First-principles data

1. SiCl4 adsorbed on the silicon-terminated (112) face of tetragonal MoSi2 already covered with 8.1 chlorine atoms per square nanometer, in-plane cell area 1.24 nm²: rev-vdW-DF2 (remark: the surface itself rearranges; the layer has a lower arrangement that the search missed; may include a further rebuilding of the surface) longest Cl-Si bond length in the adsorbate 2.04 Å